First-principles data

hafnium titanium oxide (HfTi$_2$O$_6$) in Cm, neutral Ti vacancy (site 1 of 2), 36-atom simulation cell, with respect to the elemental phases; r2SCAN+rVV10; ΔE$_f$: 15.9 eV
magnesium scandium selenide (MgSc$_5$Se$_6$) in C2/m, neutral Se vacancy (site 2 of 2), 36-atom simulation cell, with respect to the elemental phases; r2SCAN; ΔE$_f$: 3.8 eV